Simulation summary

Ca₂InO₆Sb (R3, No. 146)
functional: GGA-PBEsol
atomic volume: 13 Å³/atom

Magnéli phase O₁₇V₉
functional: DFT-LDA
remark: doubtful: the cells may differ in a second way, such as a distortion that only some of them made, so their differences needn't come from the stated change
density of states N(E) averaged over approximately E_F ± 0.4 eV: 0.593 states/eV per atom
maximum local spin moment: 1.311 Bohr magnetons